Simulation summary

| Compound | Symmetry | Theory | Energy separation to the next valence band of the same spin [eV] |
|---|---|---|---|
| Li2FeF6 | P42/mnm | r2SCAN+U | 0.00 |
| monoclinic AgBr6CsIn | C2 | r2SCAN+rVV10 | 0.24 |
| triclinic Br6KLi2Mn | P-1 | r2SCAN+U+rVV10 | 0.22 |
| Rb2Cu2US4 | C2/m | r2SCAN meta-GGA | 0.39 |